1. 4H-silicon carbide, O–vacancy complex (OC–VC), 4H polytype, charge -1, spin 1/2, on the hexagonal site of C and the quasi-cubic site of C, about Cs symmetry, nucleus: C with 4 Si at 1.86 to 1.93 Å, 3.91 Å from the atom with the most spin: PBEsol on HSE06 geometries ¹³C Fermi contact term a 16.4 MHz, anisotropic ¹³C HFC A_aniso (A∥ = A_iso + 2A_aniso) -0.15 MHz, site spin magnetisation (Voronoi-cell integration) 0.004 electrons